Computed values

- CuAgZnGeS4 [I-4]: GAM elastic modulus C13 42.03 GPa, elastic modulus C33 75.02 GPa, elastic modulus C44 32.49 GPa, isotropic Poisson ratio (VRH) 0.296, longitudinal acoustic velocity (polycrystalline average) 4.542 km/s, polycrystalline transverse sound velocity 2.443 km/s
- CsRbH2 [R3m]: DFT-HSE06 elastic modulus C13 3.41 GPa, elastic modulus C33 28.26 GPa, elastic modulus C44 5.59 GPa, isotropic Poisson ratio (VRH) 0.233, longitudinal acoustic velocity (polycrystalline average) 2.542 km/s, polycrystalline transverse sound velocity 1.499 km/s
- BeMgSi2As4 [I-42m]: DFT-PBEsol elastic modulus C13 53.15 GPa, elastic modulus C33 109.9 GPa, elastic modulus C44 47.31 GPa, isotropic Poisson ratio (VRH) 0.271, longitudinal acoustic velocity (polycrystalline average) 5.657 km/s, polycrystalline transverse sound velocity 3.170 km/s
- MgMnCo2 [P4/mmm]: DFT-HSE06 (remark: doubtful: it relaxed to a cell whose proportions differ from the given one's by over 8%) elastic modulus C13 42.06 GPa, elastic modulus C33 116.9 GPa, elastic modulus C44 62.51 GPa, highest spin magnetic moment among all atomic sites 4.126 Bohr magnetons, isotropic Poisson ratio (VRH) 0.208, longitudinal acoustic velocity (polycrystalline average) 4.968 km/s